Calculated properties

Calculations on gaseous P(SH)3 (name: tris(sulfanyl)phosphine) with ωB97X-D3(BJ) yield a centre-to-ligand P–S distance of 2.110 Å and a S–P–S interatomic angle of 98 °.

Calculations on one Ru adatom on freestanding perfect h-BN monolayer with the in-plane lattice expanded by 2% biaxially with r²SCAN+rVV10 (remark: this method missed its lab check) yield an E_sheet + E_free atom − E_sheet+atom at the most stable site of 1.07 eV, an energy of the transition state for crossing the sheet, with the free atom as zero of 4.21 eV, an energy relative to bulk Ru at its deepest site of 5.60 eV and a saddle-point energy for Ru permeation through the sheet, relative to bulk Ru of 10.89 eV.

With rev-vdW-DF2//r²SCAN+rVV10, we obtain for the reaction O-H* + HfCl4 → O-HfCl3* + HCl at a full inhibitor layer of trimethoxy(propyl)silane (bound by Si(nPr)(OMe)3 + H* → SiC5H13O2* + CH4O; 2.0 per nm²) on a-TiO₂ with an OH site density of 4.1 sites/nm² (1.46 nm² cell) (remark: not checked against measurements; one patch of a glass that a learned potential made) a reaction energy from the separated reactants to the separated products of -0.84 eV.

Calculations on interstitial B in alpha-quartz silica (charge +2, spin 1/2, about C1 symmetry, nucleus: O with 2 Si at 1.59 to 1.63 Å, 2.67 Å from the atom with the most spin) with HSE (remark: this charge is never the stable one) yield a ¹⁷O principal hyperfine coupling constant (smallest in magnitude) of -20.0 MHz, a ¹⁷O HFC principal value A_ii (second largest in magnitude) of -20.2 MHz, a largest-magnitude principal value of the ¹⁷O hyperfine tensor of -44.2 MHz and a core-polarization contribution to the ¹⁷O isotropic hyperfine coupling constant of 5.92 MHz.

With binary-encounter-Bethe (BEB) theory on Hartree-Fock orbitals with an ωB97M-V threshold, we obtain for gaseous LuBr (name: lutetium monobromide) (remark: not checked against measurements; Hartree-Fock's electronic state may differ from DFT's) a total cross section for ionization by electron impact at 8 eV of 0.310 Å², a total cross section for ionization by electron impact at 10 eV of 1.12 Å², a total cross section for ionization by electron impact at 12 eV of 2.00 Å², a total cross section for ionization by electron impact at 15 eV of 3.79 Å², a total cross section for ionization by electron impact at 20 eV of 5.93 Å² and a total cross section for ionization by electron impact at 30 eV of 8.03 Å².

With r²SCAN+rVV10, we obtain for wz-GaN:Mg,Hf with 16.7% Mg and 16.7% Hf as percentages of all cation sites (stress-free, one quasi-random Ga32Mg8Hf8N48 cell) a mass per unit volume of 6.460 g cm⁻³, an effective polar-mode frequency perpendicular to the c-axis of 532 1/cm and an effective polar phonon frequency along c of 472 1/cm.

With r²SCAN+rVV10//rev-vdW-DF2, we obtain for Ta(NH2)Cp adsorbed on N-terminated ε-TaN(10-11) (remark: the same calculation in rev-vdW-DF2 missed its lab check) a formation energy w.r.t. Ta(s) + CH₄(g) + NH₃(g) + H₂(g) of 2.84 eV.

With RPA@PBEsol//r²SCAN+rVV10, we obtain for acetic acid adsorbed on β-Si3N4(0001) with 6.0 F and 6.0 NH per nm² (coverage 0.67 per nm², intact) (remark: not checked against measurements) an E_ads (negative for stable adsorption) of -0.51 eV.

Calculations on initially bare TiN(100), after adsorbing 16.8 F per nm² (0.71 nm² cell) with r²SCAN+rVV10 (remark: a rebuilt layer, which a real surface needn't reach; the slab may be too thin) yield an initial mean Bader charge of surface Ti later bonded to 1 added F of 1.83 e, a final-state mean Bader charge of surface titanium bonded to 1 added F of 2.01 e, a ⟨d(Ti–N)⟩ of the intact back bonds before modification for surface Ti bonded to 1 of the added F atoms of 2.102 Å and an average backbond length to N after the modification for surface Ti bound to 1 of the added F (intact backbonds only) of 2.112 Å.

Calculations on the step running along the [11̄0] direction on the (110) facet of copper [Fm3̄m] (unreconstructed, one layer high, from the vicinal (9 9 -1) surface with terraces 16.1 Å wide) with LDA on rescaled PBEsol geometries (remark: rough, as it depends on the slab's thickness; such dipoles came out smaller than the few measured ones) yield a step dipole moment per repeat unit (positive when it reduces the work function) of -0.034 D.

Calculations on Zn-site Y in zinc oxide (with the pure elements as reservoirs) with rev-vdW-DF2 with HSE06 band edges (remark: not checked against measurements) yield a formation energy ΔE_f with the Fermi level at the center of the bandgap of -4.79 eV and a favored charge state for the Fermi level at the gap center of 1 e.

Calculations on the gas-phase reaction Mo(iPrCp)2H2 + NH3 → Mo(iPrCp)2H(NH2) + H2 with CCSD(T)//PBE0-D3(BJ) (remark: not checked against measurements) yield an enthalpy of reaction at 298 K of 67.1 kJ/mol.

Calculations on gaseous Mo(NCMe) (name: (acetonitrile)molybdenum) with B2GP-PLYP-D3(BJ)//ωB97X-D3(BJ) (remark: not checked against measurements; a ground state's spin is unsure) yield an adiabatic electron affinity EA_ad of 0.59 eV and a vertical electron detachment energy of the anion of 0.66 eV.

With transition-state theory on rev-vdW-DF2//r²SCAN+rVV10, we obtain for the reaction [C4H7O]* + Hf(NMe2)4 → NMe2* + [C4H7O]Hf(NMe2)3* (Hf(NMe2)4 = tetrakis(dimethylamido)hafnium) at a full inhibitor layer of butanal (bound by butanal → C4H7O* + ½ H2; 4.0 per nm²), less one molecule per cell, on bare W(110) (1.48 nm² cell, gas at 10 Pa) (remark: not checked against measurements; with estimated vibrations) a log10(k/s⁻¹) from the adsorbed state at 250 °C of -5.3.

With PBEsol (partly with r²SCAN force constants) + T-matrix and Boltzmann transport, we obtain for O-site N in monoclinic gallium oxide (threefold (two tetrahedral Ga neighbors) O site, charge +1, N relaxed off the site, no free-carrier scattering, 1e20 defects/cm³) (remark: the same calculation in r2SCAN missed its lab check on dopants that give free carriers; the defect's scattering is probably a little low) an avg. phonon-defect relaxation rate 1/τ_def (f = 1.5 THz) of 1.0 ns⁻¹, an avg. phonon-defect relaxation rate 1/τ_def (f = 2 THz) of 5.4 ns⁻¹, an avg. phonon-defect relaxation rate 1/τ_def (f = 3 THz) of 23 ns⁻¹, an avg. phonon-defect relaxation rate 1/τ_def (f = 4 THz) of 68 ns⁻¹ and an avg. phonon-defect relaxation rate 1/τ_def (f = 6 THz) of 87 ns⁻¹.

Calculations on a pair of neutral Rh and W atoms in vacuum (lowest electronic state found, head-on collision, by centre-of-mass energy) with scalar-relativistic r²SCAN (remark: not checked against measurements) yield a distance of closest approach at 300 eV of 0.946 Å, a distance of closest approach at 1000 eV of 0.721 Å and a distance of closest approach at 3000 eV of 0.531 Å.

With r²SCAN+rVV10, we obtain for polar o-Hf₀.₅Zr₀.₅O₂ with 12.5% of the cations replaced by Y and 3.12% of the O sites left vacant as compensation (stress-free, one quasi-random Hf14Zr14Y4O62 cell, uniform polarization reversal with oxygen crossing the cation planes, through Pbcm) a mean displacement of the anion sublattice relative to the cation sublattice of 0.778 Å and an effective charge of an anion over its travel of -2.00 e.

Calculations on interstitial carbon close to the interface of SiO₂ with the (11̄00) face of 4H-SiC (0.1 Å into the amorphous SiO2 from interface 1, bonded to 1 C + 1 O + 1 Si at charge +2, bonded to 1 C + 3 Si at charge -2) with TASK (remark: one site in one model; includes a wider rearrangement of the stack; the same calculation in HSE06 missed its lab check) yield a (+2/0) charge transition level above the VBM of 4H-SiC of 0.45 eV and a (0/-1) charge transition level above the VBM of 4H-SiC of 2.58 eV.

With B2GP-PLYP-D3(BJ)//ωB97X-D3(BJ), we obtain for gaseous TaI (name: tantalum monoiodide) (remark: the singlet is spin-contaminated, so the true gap may differ much; a ground state's spin is unsure) a relative electronic energy of the singlet (quintet = 0) of 0.25 eV.

Calculations on Al-site Ge in α-alumina (charge -3, Ge relaxed off the site, no free-carrier scattering, averaged over directions) with r²SCAN + T-matrix and Boltzmann transport (remark: this method missed its lab check on dopants that give free carriers; the defect's scattering is probably a little low; may not be converged in the phonon mesh) yield a phonon thermal conductivity at room temperature and a defect density of 1 × 10¹⁷ cm⁻³ of 39.5 W/(m·K), a 300 K lattice thermal conductivity at a defect density of 1E18 cm-3 of 38.9 W/(m·K), a phononic thermal conductivity at room temperature with 1 × 10¹⁹ defects per cubic centimetre of 35.4 W/(m·K), a k_ph (300 K, defect conc. 1e20 cm⁻³) of 22.5 W/(m·K) and a phonon thermal conductivity at room temperature and a defect density of 1 × 10²¹ cm⁻³ of 9.06 W/(m·K).

With CCSD(T)//ωB97X-D3(BJ), we obtain for gaseous Mn(CO)3 (name: tricarbonylmanganese) (remark: not checked against measurements; a ground state's spin is unsure; spin-contaminated) a vertical electron detachment energy of the anion of 1.58 eV.

Calculations on the gas-phase dissociation LaI2(OH)⁻ → LaI2⁻ + OH with ωB97M-V//ωB97X-D3(BJ) (remark: not checked against measurements) yield a ΔE_diss(0 K) of 5.26 eV.

Calculations on an O atom (neighbours Ga at 1.93 Å (which has 5 O), In at 2.09 Å (5 O), In at 2.13 Å (4 O), In at 2.50 Å (7 O)) in amorphous InGaZnO_x (In/Ga/Zn molar ratio 10/1/1) (defect-free, quenched sample 3, 1 eV broadening, energy scale calibrated to ZnO's measured peak) with LAK with a full core hole on r²SCAN geometries (remark: not checked against measurements; a learned potential made the glass) yield an O K-edge σ_abs at peak 1 of 2 of 1.26 Mb and a cross section at the 2nd of 2 maxima in the O K-edge NEXAFS of 0.56 Mb.

With r²SCAN, we obtain for Ru on Mo's site in Mo [Im-3m] (remark: the same calculation in PBEsol missed its lab check) an isotropic elastic dipole (positive for lattice expansion) of -3.4 eV.

Calculations on SiGe (F-43m) at a substitutional Sn doping level of 3.7×10²⁰ cm⁻³ (Si-site dopant fraction x = 1.56%) (ordered alloy, periodic array of neutral dopants, at the undoped r2SCAN lattice, no spin-orbit coupling) with TASK on r²SCAN geometries (remark: not checked against measurements) yield an energy separation of the L valley from the lowest conduction band minimum in the undoped crystal of 0.541 eV and a change in L-valley energy upon doping, measured from the conduction band edge of 0.015 eV.

Calculations on (3-aminopropyl)triethoxysilane adsorbed on bare β-Mo2N(001) (coverage 0.69 per nm², intact) with rev-vdW-DF2 (remark: the surface is metastable, as it has a lower form) yield a min. d(N–Mo), adsorbate N to surface Mo of 2.27 Å.

Calculations on a free-standing 0.47 nm diameter [2-1-10] nanowire of Pd2Si [P-62m] (8 atoms per repeat, as Pd5Si3) with r²SCAN (remark: not checked against measurements; partly reconstructed from the ideal cut; magnetic here, unlike the bulk, perhaps spuriously) yield an energy ΔE above the bulk crystal at T = 0 K with diamond-phase Si as the reservoir for atoms in excess of stoichiometry of 1.317 eV/atom and a surface energy per nominal area at 0 K (excess atoms referenced to diamond-cubic Si) of 1.76 J/m².

With rev-vdW-DF2//r²SCAN+rVV10, we obtain for the reaction O-H* + MoOF4 → O-MoF4(OH)* on a-HfO₂ with an OH site density of 6.7 sites/nm² (1.19 nm² cell) (remark: r2SCAN+rVV10 missed its lab check on barriers; a higher saddle may lie on the way; includes a rearrangement of the surface; one patch of a glass that a learned potential made; other bonds change too; the adsorbed molecule has a nearly broken bond; the saddle may be that of another motion) an activation barrier relative to the adsorbed state of 1.38 eV.

Calculations on BO* dissociation to B* and O* on the Si-terminated TaSi₂(101̄2) surface with harmonic transition-state theory on rev-vdW-DF2 (remark: this method missed its lab check on barriers) yield a 200 °C forward rate constant, log10(k/s⁻¹) of 5.2, a 300 °C forward rate constant, log10(k/s⁻¹) of 6.5 and a 400 °C forward rate constant, log10(k/s⁻¹) of 7.4.

With transition-state theory on r²SCAN+rVV10, we obtain for the reaction C4H9S* + H* → BuSH at a full inhibitor layer of butanethiol (bound by BuSH + OH* → C4H9S* + H2O; 3.0 per nm²) on hydroxylated monoclinic ZrO2(-111), with 4.5 bridging OH per nm² (1.33 nm² cell) (remark: this method missed its lab check on layers' densities and losses) a base-10 logarithm of the product desorption rate constant in s⁻¹ at 250 °C of 8.3.

Calculations on the unimolecular decomposition of RuCl(CO)(g) to Ru(CO)(g) and Cl(g) with PBE0-D3(BJ)//ωB97X-D3(BJ) (remark: not checked against measurements; a ground state's spin is unsure) yield a bond dissociation energy D_0 of 3.59 eV.

With B3LYP-D4/C-PCM with no outer waters, we obtain for Mg(HO₂)(H₂O)₅⁺ (aq) (octahedral, singlet, ligand bound by 1 O, protonated at O; ligand, in any protonation state: peroxide) a max. harmonic vib. freq. of 3841 1/cm.